DFT results

We ran MACE-MPA-0 (machine-learned potential) on Li7Nb12S24 in P-1 and found that its bulk modulus is 57 GPa. When Sc₄PtNi₂Al in R3̄m (biaxial ε∥ = -1%, (0001) plane) is calculated with HSE12s, the average volume per atom is 17.2 Å³ per atom. We ran PET-MAD-S 1.6 (machine-learned potential) on HgSn₃TeSe₃ in Amm2 and found that its average volume per atom is 28.0 Å³ per atom. When Sc₆AsP₂Sb₃ in C2/m (biaxial ε∥ = -0.5%, (010) plane) is calculated with HSE12s+SOC, the average DOS within approximately ±0.4 eV of the Fermi level is 0.149 states/eV per atom. We ran vdW-DF on ZrIr₂Au in P4/mmm (uniaxially strained by -2% along [001]) and found that its average DOS within approximately ±0.2 eV of the Fermi level is 0.747 states/eV per atom and its mean Fermi velocity ⟨vF⟩ is 3.512 10⁵ m/s. We ran SevenNet-0 (machine-learned potential) on CuSbAs2 in I-42d (+3% biaxial strain in the (001) plane) and found that its elastic strain energy is 1.853 meV atom⁻¹ and its mean in-plane stress (negative in compression) is 0.356 GPa. We ran PET-OMAD-S (machine-learned potential) on Zr₄Au in C2/m and found that its formation energy per atom is -0.23 eV/atom. We ran PET-OMat-S (machine-learned potential) on Sr₃N₂ in C2/m (uniaxially strained by -1.5% along [100]) and found that its average volume per atom is 22.3 Å³ per atom.